Computed values

DFT (r2SCAN) predicts that Hf₃NbC₂Si₂ (P3m1) (+3% [11̄00] uniaxial strain) has an average transverse strain of -0.889 %.

DFT (r2SCAN) gives In2Al5As4Sb3 (R3m) (+1.5% uniaxial strain along [0001]) an average transverse strain of -0.308 %.

DFT (r2SCAN) gives intermetallic MgLuPd₄In₂ (R3̄m) (+0.75% [0001] uniaxial strain) an average transverse strain of -0.220 %.

DFT (r2SCAN) gives PtCo3Al4 (P4/mmm) (+0.75% uniaxial strain along [110]) an average transverse strain of -0.194 %.

DFT (r2SCAN) gives Ti4Ir2Co4NiPtAl4 (I-42m) (+2% uniaxial strain along [001]) an average transverse strain of -0.662 %.

DFT (r2SCAN) predicts that BaTa4C6 (P4/mmm) (-1% uniaxial strain along [110]) has an average transverse strain of 0.449 %.

DFT-PBEsol predicts that intermetallic CuFeBi (P4/nmm) (+0.8% [001] uniaxial strain) has an average transverse strain of -0.212 %.

DFT (r2SCAN) gives BaMgAg2Al (I-4m2) (-1% uniaxial strain along [110]) an average transverse strain of 0.397 %.

DFT-PBEsol gives TiCo2Al2 (R3m) (-1% uniaxial strain along [0001]) an average transverse strain of 0.376 %.

DFT (r2SCAN) predicts that intermetallic La₂Pd₄GaAl₃ (P4̄m2) (-1.2% [001] uniaxial strain) has an average transverse strain of 0.539 %.

DFT (r2SCAN) predicts that intermetallic Zr₂AgNi₃In₂ (P4̄m2) (-1.5% [001] uniaxial strain) has an average transverse strain of 0.640 %.

hybrid DFT (HSE06) gives A-type yttrium(III) oxide (-1.2% [11̄00] uniaxial strain) an average transverse strain of 0.553 %.